Calculations on a neutral Se vacancy (V_{Se}) (site 1 of 4) in SnPt3Se8 (P-3m1, #164) (36-atom supercell) with HSE06+D3(BJ) yield a near-Fermi-level density of states (DOS, window half-width ≈ 0.4 eV) of 0.173 states/eV per atom. Calculations on a Pb substitutional on vanadium (Pb_{V}) in VO2(R) (1/8 substitution) with vdW-DF-cx yield a near-Fermi-level density of states (DOS, window half-width ≈ 0.4 eV) of 0.477 states/eV per atom, a spin polarization around the Fermi energy of 69.54 %, a total magnetization of the cell of 6.731 μ_B and a maximum atom-resolved spin moment of 1.080 μ_B. Calculations on Y3Mn4Sn4 (Immm, #71) with r2SCAN meta-GGA yield a near-Fermi-level density of states (DOS, window half-width ≈ 0.4 eV) of 0.614 states/eV per atom, a spin polarization around the Fermi energy of -53.90 % and a maximum atom-resolved spin moment of 4.034 μ_B. With r2SCAN+rVV10, we obtain for CrFeIr2 (Pmm2, #25) a near-Fermi-level density of states (DOS, window half-width ≈ 0.4 eV) of 0.893 states/eV per atom. With r2SCAN meta-GGA, we obtain for TaZn2Ga4 (I4/mmm, #139) a near-Fermi-level density of states (DOS, window half-width ≈ 0.4 eV) of 0.340 states/eV per atom. Calculations on Mg3Ga2Al (Ibam, #72) with DFT (PBEsol) yield a near-Fermi-level density of states (DOS, window half-width ≈ 0.4 eV) of 0.324 states/eV per atom. Calculations on Zr3Te2 (I4/mmm, #139) with DFT-LDA yield a near-Fermi-level density of states (DOS, window half-width ≈ 0.4 eV) of 0.766 states/eV per atom. With optB86b-vdW, we obtain for Sr2CaAu (Pnma, #62) a near-Fermi-level density of states (DOS, window half-width ≈ 0.4 eV) of 0.936 states/eV per atom. With r2SCAN+SOC, we obtain for Pt substituting for Cu in Ag5Cu (Amm2) (1 in 6) a near-Fermi-level density of states (DOS, window half-width ≈ 0.4 eV) of 0.273 states/eV per atom. With r2SCAN+SOC, we obtain for Cd substituting for Au in Pt3Au2 (P-3m1) (1 in 14) a near-Fermi-level density of states (DOS, window half-width ≈ 0.4 eV) of 0.795 states/eV per atom. Calculations on an I substitutional on Se (I_{Se}) (site 2 of 4) in TiMo3Se8 (P-6m2, #187) (1/24 substitution) with MVS yield a near-Fermi-level density of states (DOS, window half-width ≈ 0.4 eV) of 0.314 states/eV per atom. Calculations on a Si substitutional on Ge (Si_{Ge}) in FrAlGe (P4/nmm, #129) (1/8 substitution) with DFT (PBEsol) (remark: doubtful) yield a near-Fermi-level density of states (DOS, window half-width ≈ 0.4 eV) of 0.171 states/eV per atom. Calculations on a Si substitutional on Al (Si_{Al}) in ScCu4Al (F-43m, #216) (1/4 substitution) with HSE06 hybrid DFT yield a near-Fermi-level density of states (DOS, window half-width ≈ 0.4 eV) of 0.221 states/eV per atom. With r2SCAN meta-GGA, we obtain for neutral H in an interstitial position (H_{i}) in Zr5C3N2 (R-3m, #166) (40-atom supercell) a near-Fermi-level density of states (DOS, window half-width ≈ 0.4 eV) of 0.225 states/eV per atom. Calculations on a neutral N vacancy (V_{N}) (site 2 of 6) in Zr2Ti3NbN6 (Pmm2, #25) (48-atom supercell) with HSE03 yield a near-Fermi-level density of states (DOS, window half-width ≈ 0.4 eV) of 0.348 states/eV per atom. Calculations on UAsSb (P4/nmm, #129) with SOGGA11 yield a near-Fermi-level density of states (DOS, window half-width ≈ 0.4 eV) of 1.954 states/eV per atom and a maximum atom-resolved spin moment of 1.589 μ_B. Calculations on a Pd substitutional on Ni (Pd_{Ni}) (site 3 of 5) in Fe4Co3Ni9 (P-4m2, #115) (with 11.1% palladium) with optB86b-vdW yield a near-Fermi-level density of states (DOS, window half-width ≈ 0.4 eV) of 0.864 states/eV per atom, a spin polarization around the Fermi energy of -51.57 %, a total magnetization of the cell of 21.16 μ_B and a maximum atom-resolved spin moment of 2.896 μ_B. Calculations on a neutral Y vacancy in Mg4YCu2 (R-3m) (28-atom cell) with HSE06 hybrid DFT yield a near-Fermi-level density of states (DOS, window half-width ≈ 0.4 eV) of 0.388 states/eV per atom. With HISS, we obtain for a Br substitutional on S (Br_{S}) in AgCu2TiS4 (I-42m, #121) (1/16 substitution) a near-Fermi-level density of states (DOS, window half-width ≈ 0.4 eV) of 0.482 states/eV per atom. With HSE06 hybrid DFT, we obtain for a neutral Sc vacancy (V_{Sc}) (next to 5 As and 1 Se) in Sc5As4Se (I4/m, #87) (30-atom supercell) a near-Fermi-level density of states (DOS, window half-width ≈ 0.4 eV) of 0.080 states/eV per atom. Calculations on a Pd substitutional on Si (Pd_{Si}) (12-fold site) in TiSi2 (C2/c, #15) (1/20 substitution) with HSE06 hybrid DFT yield a near-Fermi-level density of states (DOS, window half-width ≈ 0.4 eV) of 0.252 states/eV per atom. Calculations on a Sb substitutional on Sn (Sb_{Sn}) in Ba2Ir2BSn2 (C2/m, #12) (1/8 substitution) with DFT (PBEsol) yield a near-Fermi-level density of states (DOS, window half-width ≈ 0.4 eV) of 0.448 states/eV per atom. Calculations on a Sn substitutional on Sb (Sn_{Sb}) (site 1 of 3) in Ba2AgZn3Sb4 (P-4m2, #115) (with 12.5% tin) with optB88-vdW (remark: doubtful) yield a near-Fermi-level density of states (DOS, window half-width ≈ 0.4 eV) of 0.261 states/eV per atom. Calculations on a Sc substitutional on Zr (Sc_{Zr}) in ZrB2 (P-3m1, #164) (1/18 substitution) with SOGGA yield a near-Fermi-level density of states (DOS, window half-width ≈ 0.4 eV) of 0.077 states/eV per atom. With optB88-vdW, we obtain for Pt3Cu2Al10 (I4/mmm, #139) a near-Fermi-level density of states (DOS, window half-width ≈ 0.4 eV) of 0.359 states/eV per atom. With DFT-LDA, we obtain for Ba2IrGaN (P4/mmm, #123) a near-Fermi-level density of states (DOS, window half-width ≈ 0.4 eV) of 0.551 states/eV per atom. Calculations on a Br substitutional on B (Br_{B}) in CrB-type NiB (1/12 substitution) with r2SCAN-L yield a near-Fermi-level density of states (DOS, window half-width ≈ 0.4 eV) of 0.411 states/eV per atom. With r2SCAN meta-GGA, we obtain for a vanadium substitutional on Ni in Ni2In3 (P-3m1, #164) (1/12 substitution) a near-Fermi-level density of states (DOS, window half-width ≈ 0.4 eV) of 0.381 states/eV per atom, a spin polarization around the Fermi energy of 7.25 % and a maximum atom-resolved spin moment of 2.547 μ_B. Calculations on Pd2PTe3 (P-3m1, #164) with HSE06 hybrid DFT yield a near-Fermi-level density of states (DOS, window half-width ≈ 0.4 eV) of 0.338 states/eV per atom. With r2SCAN+D3(BJ), we obtain for a Mg substitutional on Pd (Mg_{Pd}) (next to 5 Pd and 5 Ti) in Ti3Pd5 (P4/mmm, #123) (1/20 substitution) a near-Fermi-level density of states (DOS, window half-width ≈ 0.4 eV) of 0.688 states/eV per atom. Calculations on a S substitutional on Se (S_{Se}) (next to 3 Y) in La3Y2Se6 (C2/m, #12) (1/18 substitution) with HSE06+D3(BJ) yield a near-Fermi-level density of states (DOS, window half-width ≈ 0.4 eV) of 0.257 states/eV per atom. Calculations on Sc6BSe5 (C2/m) with HSE06 hybrid DFT yield a near-Fermi-level density of states (DOS, window half-width ≈ 0.4 eV) of 0.362 states/eV per atom.